DFT-r2SCAN predicts that a defect pair of gallium on the magnesium site and hydrogen in an interstitial position (Ga_Mg–H_i) in magnesium oxide MgO (space group Fm-3m, no. 225) (in the q = -2 charge state) (remark: such values missed their lab check, which had only other elements; the frozen core may make Mg's shifts 10 to 20% too large) has a Mg 2p core-electron binding energy shift ΔCEBE referenced to defect-free bulk (initial-state model, mean of 3 atoms at a distance of 2.2 Å from the defect centre) of -0.53 eV, a Mg 2p core-electron binding energy shift ΔCEBE referenced to defect-free bulk (initial-state model, mean of 4 atoms at a distance of 3.1 Å from the defect centre) of -0.83 eV and a Mg 2p E_B(defective) − E_B(pristine) in the initial-state picture for an atom 4.9 Å from the defect centre of -1.04 eV.